DFT results

1. Cl6InNaU [No. 163]: r²SCAN+U mean Bader charge (Na) 0.89 e, mean Bader charge (In) 0.86 e, mean Bader charge (U) 2.44 e, mean Bader charge (Cl) -0.70 e
2. Ag3AuSe3 [P-1]: r2SCAN meta-GGA mean Bader charge (Ag) 0.36 e, mean Bader charge (Au) 0.01 e, mean Bader charge (Se) -0.36 e
3. AsI6KTl2 [No. 146]: r²SCAN+rVV10 mean Bader charge (K) 0.81 e, mean Bader charge (Tl) 0.63 e, mean Bader charge (As) 0.70 e, mean Bader charge (I) -0.46 e
4. CuGa3Sr2Zn4 [No. 115]: r2SCAN meta-GGA mean Bader charge (Sr) 1.37 e, mean Bader charge (Cu) -0.34 e, mean Bader charge (Zn) -0.25 e, mean Bader charge (Ga) -0.47 e
5. Ba2BiPd4Sb3 [No. 115]: r²SCAN+rVV10 mean Bader charge (Ba) 1.29 e, mean Bader charge (Pd) -0.60 e, mean Bader charge (Bi) 0.13 e, mean Bader charge (Sb) -0.10 e
6. zeta-O5V2 [No. 12]: r2SCAN meta-GGA mean Bader charge (V) 2.30 e, mean Bader charge (O) -0.92 e
7. Br6CdNp [No. 12]: r²SCAN+rVV10 mean Bader charge (Cd) 1.10 e, mean Bader charge (Np) 2.14 e, mean Bader charge (Br) -0.54 e
8. CaYbAgSi3 [Fmmm]: r2SCAN meta-GGA mean Bader charge (Ca) 1.41 e, mean Bader charge (Yb) 1.43 e, mean Bader charge (Ag) -0.81 e, mean Bader charge (Si) -0.68 e
9. AuIrLa2Zn4 [No. 38]: r2SCAN meta-GGA mean Bader charge (La) 1.45 e, mean Bader charge (Ir) -1.46 e, mean Bader charge (Au) -1.21 e, mean Bader charge (Zn) -0.06 e
10. Ba2InSn6 [No. 164]: r2SCAN meta-GGA mean Bader charge (Ba) 1.23 e, mean Bader charge (In) 0.04 e, mean Bader charge (Sn) -0.42 e
11. AsLiMn [No. 129]: r2SCAN meta-GGA mean Bader charge (Li) 0.87 e, mean Bader charge (Mn) 0.84 e, mean Bader charge (As) -1.71 e
12. MnF2·2H2O [No. 12]: r²SCAN+U+rVV10 mean Bader charge (Mn) 1.64 e, mean Bader charge (O) -1.29 e, mean Bader charge (H) 0.65 e, mean Bader charge (F) -0.83 e
13. CrN3Na3 [No. 36]: r2SCAN meta-GGA mean Bader charge (Na) 0.85 e, mean Bader charge (Cr) 1.76 e, mean Bader charge (N) -1.44 e
14. CaGe2LaPd [No. 12]: r2SCAN meta-GGA mean Bader charge (Ca) 1.39 e, mean Bader charge (La) 1.41 e, mean Bader charge (Pd) -0.92 e, mean Bader charge (Ge) -0.94 e
15. La2MnO2Se2 [No. 115]: r2SCAN meta-GGA mean Bader charge (La) 2.05 e, mean Bader charge (Mn) 1.07 e, mean Bader charge (O) -1.34 e, mean Bader charge (Se) -1.24 e
16. CoLi3O3 [No. 2]: r²SCAN+U mean Bader charge (Li) 0.89 e, mean Bader charge (Co) 1.54 e, mean Bader charge (O) -1.40 e
17. ClGaHgS [No. 156]: r²SCAN+rVV10 mean Bader charge (Hg) 0.03 e, mean Bader charge (Ga) 1.39 e, mean Bader charge (S) -0.87 e, mean Bader charge (Cl) -0.55 e
18. NiPdV [No. 44]: r2SCAN meta-GGA mean Bader charge (V) 1.12 e, mean Bader charge (Ni) -0.38 e, mean Bader charge (Pd) -0.74 e
19. MgV2Rh9 [P4/mmm]: r2SCAN meta-GGA mean Bader charge (Mg) 1.61 e, mean Bader charge (V) 1.31 e, mean Bader charge (Rh) -0.47 e
20. BaCaMgPSb [No. 36]: r²SCAN+rVV10 mean Bader charge (Ba) 1.32 e, mean Bader charge (Ca) 1.40 e, mean Bader charge (Mg) 1.55 e, mean Bader charge (Sb) -2.12 e, mean Bader charge (P) -2.15 e
21. Hf10Ga6N [P-31m]: r2SCAN meta-GGA mean Bader charge (Hf) 1.23 e, mean Bader charge (Ga) -1.72 e, mean Bader charge (N) -1.96 e
22. B6Co12Nd [No. 166]: r2SCAN meta-GGA mean Bader charge (Nd) 1.70 e, mean Bader charge (Co) 0.05 e, mean Bader charge (B) -0.39 e
23. Ga3Ni2Sr3 [No. 12]: r2SCAN meta-GGA mean Bader charge (Sr) 1.30 e, mean Bader charge (Ni) -0.72 e, mean Bader charge (Ga) -0.82 e
24. Ca3Sr4Zn [No. 123]: r2SCAN meta-GGA mean Bader charge (Sr) 0.94 e, mean Bader charge (Ca) -0.65 e, mean Bader charge (Zn) -1.71 e
25. Au2KS4Sb [No. 23]: r²SCAN+rVV10 mean Bader charge (K) 0.86 e, mean Bader charge (Au) 0.12 e, mean Bader charge (Sb) 1.59 e, mean Bader charge (S) -0.67 e
26. Li4Se4Ti [No. 121]: r2SCAN meta-GGA mean Bader charge (Li) 0.89 e, mean Bader charge (Ti) 1.66 e, mean Bader charge (Se) -1.30 e
27. AgCsLa2Se4 [No. 63]: r²SCAN+rVV10 mean Bader charge (Cs) 0.78 e, mean Bader charge (Ag) 0.18 e, mean Bader charge (La) 1.85 e, mean Bader charge (Se) -1.17 e
28. Mg3Mn2O8 [No. 64]: r²SCAN+U mean Bader charge (Mg) 1.76 e, mean Bader charge (Mn) 2.03 e, mean Bader charge (O) -1.17 e
29. Li7O8RbSi2 [No. 12]: r2SCAN meta-GGA mean Bader charge (Rb) 0.84 e, mean Bader charge (Li) 0.89 e, mean Bader charge (Si) 3.29 e, mean Bader charge (O) -1.71 e
30. La5Mg2Al [I4/mmm]: r2SCAN meta-GGA mean Bader charge (La) 0.49 e, mean Bader charge (Mg) -0.41 e, mean Bader charge (Al) -1.62 e
31. BaBr6CaCs2 [No. 59]: r²SCAN+rVV10 mean Bader charge (Cs) 0.88 e, mean Bader charge (Ba) 1.54 e, mean Bader charge (Ca) 1.55 e, mean Bader charge (Br) -0.81 e
32. La2Ni3GaGe4 [P-4m2]: r2SCAN meta-GGA mean Bader charge (La) 1.51 e, mean Bader charge (Ni) -0.43 e, mean Bader charge (Ga) 0.08 e, mean Bader charge (Ge) -0.45 e